Simulation summary

| Compound | Symmetry | System | Method | Remark | Result | experiment |
|---|---|---|---|---|---|---|
| Cs2ZnP2Se6 | No. 2 | Cl at the Se position (Cl(Se)) (site 1 of 6), 1 in 24 | PBEsol | - | lattice constant a 7.644 Å; unit-cell edge length b 7.639 Å; unit-cell parameter c 12.54 Å; average distance from the impurity site to its closest neighbour 2.639 Å; volumetric strain based on volume per atom -0.049 % | - |
| hexagonal gallium(III) sulfide | No. 169 | I at the S position (I(S)) (site 3 of 3), 1 in 18 | r2SCAN | - | lattice constant a 6.559 Å; unit-cell parameter c 18.41 Å; mean dopant-site bond length (CN = 2) 2.671 Å; volumetric strain based on volume per atom 4.217 % | - |
| TaNb4Ge3 | No. 15 | neutral Nb antisite on the Ge site (Nb(Ge)) (next to 8 Nb and 2 Ta), 32-atom cell, from the pure elements | PET-MAD-S 1.6 (machine-learned potential) | - | formation energy E_f 2.29 eV | - |
| Li2Si3GeAs6 | No. 1 | - | PET-MAD-S 1.6 (machine-learned potential) | - | speed of sound (shear waves, polycrystal) 2.683 km s⁻¹; elastic Debye temperature θ_D 317.3 K | - |
| RuIrO4 | No. 109 | (110)-oriented surface, 4.5 Å film | LDA | - | WF 5.88 eV | - |
| IrPd8 | No. 139 | (001)-oriented surface, 7.7 Å film | r2SCAN | - | calculated E_g 0.00 eV | - |
| WCr2BiO8 | Cmmm | neutral W-on-Cr antisite, 24-atom cell, from the pure elements | PBEsol | - | formation energy E_f -0.36 eV | - |
| AgInBi | No. 216 | neutral Bi vacancy (V(Bi)), 24-atom cell | PBEsol | - | DOS within ~0.4 eV of E_F 0.470 states/eV per atom | - |
| Ti12SnPb3 | No. 44 | - | r2SCAN | - | mean atomic volume 18.2 Å3/atom | - |
| SiO2 (silica) | No. 19 | Be at the Si position (Be(Si)) (site 2 of 2), 6.25% Be | PBEsol | - | calculated largest E_g near the Fermi energy 4.893 eV; calculated gap between the highest occupied and lowest unoccupied levels 0.280 eV | undoped SiO2 (amorphous, fused silica): band gap 8.9 eV |
| CrSeI | Pmmn | sheet, 1 layer | rVV10 | - | net magnetization 1.00 Bohr magnetons per atom | - |
| CaP3 | C2/m | (100) surface, 7.9 Å film | HSE12s | - | electron affinity χ 3.93 eV | - |
| Ti3In | - | slab cut parallel to the (10-10) plane, about 10 Å thick, with Al for the outermost In | PBEsol | - | mean distance to the closest neighbouring atom 2.807 Å; vertical distance between the top and bottom atoms 8.218 Å; minimum distance d_min from a substitution site to any atom in the rest of the slab 2.782 Å | - |
| Pt2B | No. 70 | (010)-oriented surface, 8.6 Å film | r2SCAN | - | mean distance to the closest neighbouring atom 2.137 Å; distance between the top and bottom atomic planes of the slab 6.838 Å; smallest interatomic separation 2.079 Å | - |
| HfPdSi | No. 62 | As at the Si position (As(Si)), 1 in 8 | r2SCAN | - | substitution energy E_sub 0.13 eV | - |
| VMo2S4 | P-1 | Cr substituting for Mo, 1 in 8 | r2SCAN | doubtful: the cells may differ in a second way, such as a distortion that only some of them made, so their differences needn't come from the stated change | DOS within ~0.4 eV of E_F 0.344 states/eV per atom; maximum spin magnetic moment on a single atom 2.031 μB | - |